First-principles data

* NiGe(BO3)2(10-14) (R-3, no. 148): r2SCAN+U E_ads(H) on an anion 0.42 eV